Within r2SCAN with spin–orbit coupling, WMnCo2 (P4/mmm, no. 123) is found to have a local orbital moment on W for spin quantisation along the c axis of -0.127 Bohr magnetons, a m_orb(W) for M ∥ a of -0.089 Bohr magnetons and a m_orb(Mn) for M ∥ a of 0.011 Bohr magnetons.

Within r2SCAN with spin–orbit coupling, C6H2KN3O7 (P2_1/m, no. 11) is found to have a 900 K intrinsic carrier concentration of 5.4e+15 cm^-3.

Within r2SCAN with spin–orbit coupling, Ni3Cu (C2/m, no. 12) is found to have a magnetocrystalline anisotropy coefficient of 0.23 MJ/m³, a MAE of 0.021 meV per magnetic atom and a μ₀H_a of 1.1 T.

SrPt2CuSi2 (P-3m1, no. 164) was studied in r2SCAN, where its visible light transmittance of a 10 nm film equals 39 %.

a film of AlInN2(100) [wurtzite (11-20)] on PbS(110) was studied in r2SCAN+rVV10 with HSE06 band edges (remark: this method missed its lab check), where its conduction band lineup (AlInN2 measured from PbS) equals 0.74 eV.

AgGa(SeO4)2 (C2/m, no. 12) (at a temperature of 300 K) was studied in r2SCAN, where its frequency at 50% cumulative lattice thermal conductivity equals 99 cm^-1.

Substitutional Tm on the K site in K₃NbSe₄ (potassium niobium selenide) (Pnma, No. 62) (on the 8d position, fractional coordinates 0.06, 0.55, 0.29) was studied in r2SCAN+rVV10 with HSE06 band edges (remark: further charges may be stable; 4f levels left out), where its donor ionization energy (0/+) equals 0.66 eV.

Within r2SCAN, TlCu2O2 (Imma, no. 74) (at a temperature of 300 K) is found to have a frequency at 50% cumulative lattice thermal conductivity of 54 cm^-1 and a frequency at 90% cumulative lattice thermal conductivity of 253 cm^-1.

A La atom occupying a Ba lattice site (LaBa) in BaAg2O2 (I4_1/amd, no. 141) (assuming phase equilibrium with the bulk decomposition products) was studied in r2SCAN with HSE06 band edges (remark: further charges may be stable), where its E_form at the VBM (q = +1) equals -0.36 eV.

Y3MnAlS7 (P6_3, no. 173) was studied in r2SCAN with spin–orbit coupling, where its magnetocrystalline anisotropy coefficient equals -0.071 MJ/m³ and its MAE equals -0.11 meV per magnetic atom.

Holes in AgPSe3 (C2/m, no. 12) was studied in HSE06 with spin–orbit coupling, where its S (300 K, doping 1e+18 cm⁻³) equals 641 uV/K, its S (300 K, doping 1e+19 cm⁻³) equals 443 uV/K, its S (300 K, doping 1e+20 cm⁻³) equals 248 uV/K and its S (300 K, doping 1e+21 cm⁻³) equals 77 uV/K.

RbCuIrBr6 (C2, no. 5) was studied in r2SCAN+rVV10 shifted to the HSE06 gap, where its direct absorption edge (α = 10 μm⁻¹) equals 1.83 eV.

CrRu2Ir (P4/mmm, no. 123) was studied in r2SCAN, where its EFG V_zz (Ir) equals -6.00 ×10²¹ V/m², its Ir-site field-gradient asymmetry parameter equals 0.00, its magnitude of the Ir quadrupole coupling constant equals 118 MHz and its maximum iridium nuclear quadrupole resonance (NQR) frequency equals 59.2 MHz.

Within r2SCAN, MgGaN (P4/nmm, no. 129) is found to have a visible light transmittance of a 10 nm film of 55 %.

Ba2ZrTcO6 (Fm-3m) was studied in r2SCAN with spin–orbit coupling, where its local orbital moment on Tc for spin quantisation along the c axis equals -0.041 Bohr magnetons, its local orbital moment on O for spin quantisation along the c axis equals 0.002 Bohr magnetons, its m_orb(Tc) for M ∥ a equals -0.039 Bohr magnetons and its m_orb(O) for M ∥ a equals 0.002 Bohr magnetons.

Within r2SCAN, Y2RuPtC (P4/mmm, no. 123) is found to have an EFG V_zz (Pt) of 15.6 ×10²¹ V/m² and a Pt-site field-gradient asymmetry parameter of 0.00.

Within HSE06, antisite S on the F sublattice (SF) in TbSF (P4/nmm, no. 129) (remark: 4f levels left out) is found to have a (-/+) charge transition level above the VBM of 0.90 eV and a (-/+) charge transition level below the CBM of 1.27 eV.

Within DD-RSH-CAM, a vanadium atom occupying a Cu lattice site in CuBeGaSe3 (Cm, no. 8) is found to have a (0/+) charge transition level above the VBM of 2.11 eV and a donor ionization energy (0/+) of 0.22 eV.

Within r2SCAN with HSE06 band edges, a W atom occupying a Sb lattice site (WSb) in double perovskite Ba2DySbO6 (at the chemical potential limit most favorable to the defect) (remark: further charges may be stable) is found to have an energy of defect formation with the Fermi level at the gap centre of -0.73 eV.

Within r2SCAN, Sr3Fe2O5 (Immm) is found to have an antiferromagnetic transition temperature of 239 K, a mean-field transition temperature T_MF of 503 K, a T_CW of -420 K, a bandwidth of spin-wave excitations of 69 meV and a speed of the fastest magnons of 31 km s⁻¹.

Within r2SCAN+U, Cs2SrEuBi2 (P-4m2, no. 115) is found to have a spin-wave velocity along the slowest direction of 0.27 km s⁻¹.

Within HSE06 with spin–orbit coupling, conduction-band electrons in CdC2H3PO3·H2O (Pmn2_1, no. 31) is found to have a (PF/τ)_max (300 K, abs(S) ≥ 100 μV/K) of 6.9 ×10¹⁰ W/(m K² s).

Within r2SCAN+rVV10 shifted to the HSE06 gap, C16H20N2O8 (P-1, no. 2) is found to have an ideal PCE at 0.5 μm absorber thickness (direct transitions only) of 5.4 %.

Within HSE06 with spin–orbit coupling, electrons in FeP4 (C2221) is found to have a (PF/τ)_max (300 K) of 15 ×10¹⁰ W/(m K² s), a (PF/τ)_max (600 K) of 47 ×10¹⁰ W/(m K² s) and a (PF/τ)_max (900 K) of 75 ×10¹⁰ W/(m K² s).